Simulation summary

ScGaZnO4 (R3m), +1.5% biaxial strain in the (0001) plane / r2SCAN meta-GGA (remark: without LO-TO splitting) / highest optical phonon frequency at Γ: 665 cm⁻¹